Simulation summary

We ran hybrid DFT (HSE06) on a H-on-O substitution (H_O) in rhombohedral barium titanium oxide (remark: this charge state isn't settled) and found that its nearest-neighbour H–Ti distance, charge state +1 is 2.12 Å, its magnitude of the H displacement from its lattice site for defect charge +1 is 0.02 Å, its nearest-neighbour H–Ti distance, charge state 0 is 2.05 Å and its magnitude of the H displacement from its lattice site for defect charge 0 is 0.05 Å.